DFT results

| crystal | symmetry | method | result |
|---|---|---|---|
| Ag₂ClF | #64 | r²SCAN shifted to the HSE06 gap | computed onset–gap separation (E_onset − E_gap) 0.66 eV; photon energy hν at the 10 per micron onset of direct absorption 4.27 eV; α_direct at λ = 589 nm 0.00 per μm; maximum theoretical PV efficiency for a 0.5-micrometer-thick absorber (direct absorption only) 7.8 % |
| Zr2TaRu3 | Cmmm | r²SCAN | ε_2^inter(0.5 eV) 64; ε_2^inter(0.75 eV) 37; ε_2^inter(1 eV) 26; ε_2^inter(1.25 eV) 23; ε_2^inter(1.5 eV) 20; ε_2^inter(2 eV) 22 |
| AgF₆Rh | #2 | r²SCAN | bulk modulus B 29 GPa |
| BiCmV₂O₈ | #119 | r²SCAN | absolute local spin moment on curium including SOC 6.26 Bohr magnetons; net spin magnetic moment including spin–orbit interaction 6.83 μB per formula unit |